With DFT (PBEsol), we obtain for tetragonal CdZnPtPd3 (space group I4/mmm, tetragonal) a DOS within ~0.4 eV of EF of 0.734 states/eV per atom, an isotropic shear modulus μ (Hill approximation) of 57.88 GPa, a Hill Young's modulus EH of 156.7 GPa, a Poisson's ratio (Voigt–Reuss–Hill average) of 0.353, an isotropic aggregate VP of 4.468 km/s and a polycrystalline transverse sound velocity of 2.127 km/s.
Calculations on a lanthanum-on-yttrium substitution (LaY) in rhombohedral InPd4Sc2Y (space group R-3m, rhombohedral) (1-in-4 replacement) with HISS yield a DOS within ~0.4 eV of EF of 0.442 states/eV per atom.